| Compound | Space group | Theory | Result |
|---|---|---|---|
| La1 Se4 Sr1 Y2 | #10 | r²SCAN+rVV10 | plasma frequency 4.33 eV; rms Fermi velocity 6.63 ×10⁵ m/s; resistivity times mean free path 18.3 ×10⁻¹⁶ Ω m²; lowest plasma frequency 4.21 eV; highest plasma frequency 4.51 eV; resistivity times mean free path along best axis 17.2 ×10⁻¹⁶ Ω m² |
| Ag4 In9 Y11 | #65 | DFT-r2SCAN | states at the Fermi level per eV per atom of its element (Y 4d) 0.87; states at the Fermi level per eV per atom of its element (Ag 4d) 0.062; states at the Fermi level per eV per atom of its element (In 5s) 0.031; states at the Fermi level per eV per atom of its element (In 5p) 0.31 |
| Ba1 K1 S4 Ta1 | #11 | r²SCAN+rVV10 | elastic constant (C11) 37.4 GPa; elastic constant (C12) 11.1 GPa; elastic constant (C13) 17.5 GPa; elastic constant (C22) 43.7 GPa; elastic constant (C23) 9.2 GPa; elastic constant (C33) 30.6 GPa |
| Mn1 Pt6 Ti1 | #194 | DFT-r2SCAN | states at the Fermi level per eV per atom of its element (Ti 3d) 0.49; states at the Fermi level per eV per atom of its element (Mn 3d) 0.25; states at the Fermi level per eV per atom of its element (Pt 5d) 0.83 |
| CrAl2 | Cmcm | DFT-r2SCAN | reflectance (450 nm) 46 %; reflectance (550 nm) 53 %; reflectance (633 nm) 52 %; reflectance (650 nm) 52 % |
| Au4 Ge1 La2 Si3 | #115 | DFT-r2SCAN | electrons per atom (filled shells, Ge 4s) 1.6; band centre from the Fermi level (filled shells, Ge 4s) -8.68 eV; electrons per atom (filled shells, Ge 4p) 2.8; band centre from the Fermi level (filled shells, Ge 4p) -3.84 eV; electrons per atom (filled shells, Si 3p) 3.0; band centre from the Fermi level (filled shells, Si 3p) -3.60 eV |
| Cs2TlCd2Br7 | I4/mmm | r²SCAN+rVV10 | mean electron effective mass 0.40 electron masses |
| Al4 Ti1 Y1 | #216 | DFT-r2SCAN | elastic constant (C11) 200 GPa; elastic constant (C12) 44.9 GPa; elastic constant (C44) 64.6 GPa |